r²SCAN+D4 run on LiBiTe2 (P4mm) finished: theoretical density = 6.34 g/cc
DFT (PBEsol) run on AcB6 (Pm-3m) finished: theoretical density = 6.65 g/cc, total density of states (TDOS) at E_F = 0.10 per eV per atom
r²SCAN+rVV10 run on LiY2Ru2I3 (P21/m) finished: theoretical density = 5.54 g/cc, cohesive energy E_c = 4.47 eV atom⁻¹, total density of states (TDOS) at E_F = 0.362 per eV per atom
r²SCAN+rVV10 run on CuTe (P4/nmm) finished: theoretical density = 7.00 g/cc, cohesive energy E_c = 3.39 eV atom⁻¹, total density of states (TDOS) at E_F = 0.506 per eV per atom [lab value: CuTe (Pmmn): cohesive energy 578 kJ/mol, or 3 eV per atom (heats of formation); CuTe (orthorhombic, Pmmn): density 7.09 g/cm³ (298 K)]
DFT (r2SCAN) run on BaBeSi (P63/mmc) finished: theoretical density = 3.96 g/cc, ΔE vs. competing phases = 129 meV per atom, cohesive energy E_c = 3.73 eV atom⁻¹, total density of states (TDOS) at E_F = 0.33 per eV per atom
r²SCAN+rVV10 run on NaHgSn (P63/mmc) finished: theoretical density = 7.72 g/cc, ΔE vs. competing phases = 67 meV per atom, cohesive energy E_c = 1.97 eV atom⁻¹, total density of states (TDOS) at E_F = 0.27 per eV per atom
r²SCAN+rVV10 run on Be2F7K3 (P2_1/c) finished: theoretical density = 2.39 g/cc, ΔE vs. competing phases = 26 meV per atom, cohesive energy E_c = 4.75 eV atom⁻¹
DFT (r2SCAN) run on WOs2Zn (Fm-3m) finished: theoretical density = 18.21 g/cc, ΔE vs. competing phases = 75 meV per atom, cohesive energy E_c = 6.36 eV atom⁻¹, total density of states (TDOS) at E_F = 0.14 per eV per atom